According to DFT-PBEsol, the Ba3Ga2Ge2 (010) surface (#71) (film thickness 10.0 Å) has a work function of 2.84 eV.